Simulation summary

Compound & Symmetry & Theory & Remark & Result \\
\hline
Sn$_2$Si$_3$C$_3$ & No. 6 & DFT-r2SCAN & - & density 4.896 g/cm³; ⟨d$_{NN}$⟩ 1.969 Å; lattice constant a 5.009 Å; lattice constant b 3.137 Å; c 7.746 Å; lattice angle β of the conventional cell 94.75 ° \\
EuMn2Sb2 & P-3m1 & DFT-PBEsol & not the ground state & density 7.240 g/cm³; ⟨d$_{NN}$⟩ 2.693 Å; lattice constant a 4.218 Å; c 7.523 Å; average nearest-neighbor distance at the 4-coordinate Sb site 2.603 Å \\